Calculated properties

At the PBEsol+DMFT level, PdNiTe (Pnma) shows a largest local d moment surviving at long times in the paramagnet of 0.081 μ_B, a maximum short-time (τ = 0) d-shell moment of 0.962 μ_B and a m*/m_band of 1.286.

According to PBEsol+DMFT, Cl_O (site 2 of 8) in Nb3MgO8 (#8) (with 12.5% chlorine) has a largest local d moment surviving at long times in the paramagnet of 0.347 μ_B and a maximum short-time (τ = 0) d-shell moment of 1.472 μ_B.

At the PBEsol+DMFT level, a (11-20) slab of MnKSbI6 (#149) (7.6 Å thick layer) shows a largest local d moment surviving at long times in the paramagnet of 4.862 μ_B and a maximum short-time (τ = 0) d-shell moment of 4.876 μ_B.

At the PBEsol+DMFT level, Mn_Ag in AgNCO (#11) (1/8 substitution) shows a largest local d moment surviving at long times in the paramagnet of 4.248 μ_B and a maximum short-time (τ = 0) d-shell moment of 4.318 μ_B.

At the PBEsol+DMFT level, Ti2HgCl4 (P-1) shows a largest local d moment surviving at long times in the paramagnet of 0.199 μ_B and a maximum short-time (τ = 0) d-shell moment of 1.571 μ_B.

According to PBEsol+DMFT, Ga4Pt3RuY2 (#115) has a largest local d moment surviving at long times in the paramagnet of 0.000 μ_B and a maximum short-time (τ = 0) d-shell moment of 1.447 μ_B.

At the PBEsol+DMFT level, a neutral Hf vacancy in HfNbMn2 (Fm-3m) (32-atom cell) shows a largest local d moment surviving at long times in the paramagnet of 0.740 μ_B and a maximum short-time (τ = 0) d-shell moment of 2.053 μ_B.

According to PBEsol+DMFT, VLaSrO4 (#63) has a largest local d moment surviving at long times in the paramagnet of 1.833 μ_B and a maximum short-time (τ = 0) d-shell moment of 2.117 μ_B.